First-principles data

1. beta-Si₃N₄, nitrogen-site sulfur (S_N), 3-fold Si-coordinated N site, mean distance 1.74 Å, total magnetic moment 1 μB for q = -2 and 0 μB for q = -3, metastable configuration for q = -2: DD-r2SCAN (remark: it has rearranged away from the named sites; one charge is never the lowest (negative U); a lower electronic state was found; such values missed their lab check) PL FWHM (0 K, electron capture, initial charge -2) 0.51 eV, free-to-bound emission linewidth at 0 K (hole capture in charge state -3) 0.47 eV
2. 4H-SiC [P6₃mc], silicon-site calcium (Ca_Si), Si_k site, net magnetic moment 1 μB when the charge is -1 and 0 μB when it is -2: HISS (remark: such values missed their lab check) PL FWHM (0 K, electron capture, initial charge -1) 0.43 eV, free-to-bound emission linewidth at 0 K (hole capture in charge state -2) 0.41 eV
3. monoclinic HfO₂, hafnium-site iridium (Ir_Hf), total magnetic moment 1 μB for q = 0 and 0 μB for q = -1: HISS (remark: such values missed their lab check) PL FWHM (0 K, electron capture, initial charge 0) 0.54 eV
4. baddeleyite (ZrO₂), interstitial hydrogen atom (Hᵢ), total spin moment of 1 μB in the 0 charge state and 0 μB in the -1 charge state, with a metastable structure in the -1 charge state: HSE06 (remark: one charge is never the lowest (negative U); a lower electronic state was found; the host also self-traps holes; such values missed their lab check) free-to-bound emission linewidth at 0 K (hole capture in charge state -1) 0.48 eV
5. β-Ga2O3 [C2/m], Mn on Ga's site, on the Ga site with 6 O neighbours at a mean 2.00 Å, net spin 4 μB at charge 0 and 5 μB at charge -1: HSE06 (remark: the host also self-traps holes; such values missed their lab check) free-to-bound emission linewidth at 0 K (hole capture in charge state -1) 0.58 eV
6. c-Si, fluorine–vacancy complex (Fᵢ–Va_Si), total magnetic moment 0 μB for q = +1 and 1 μB for q = 0: DD-r2SCAN (remark: such values missed their lab check) free-to-bound emission linewidth at 0 K (hole capture in charge state 0) 0.06 eV
7. wurtzite GaN, gallium-site silver (Ag_Ga), total spin moment of 1 μB in the -1 charge state and 0 μB in the -2 charge state, with a metastable structure in the -1 charge state: HISS (remark: such values missed their lab check) PL FWHM (0 K, electron capture, initial charge -1) 0.42 eV, free-to-bound emission linewidth at 0 K (hole capture in charge state -2) 0.40 eV
8. zinc-blende GaAs, gallium-site nickel (Ni_Ga), total magnetic moment 2 μB for q = -1 and 1 μB for q = -2: r2SCAN (remark: one charge would lose its carrier to a band; such values missed their lab check) free-to-bound emission linewidth at 0 K (hole capture in charge state -2) 0.11 eV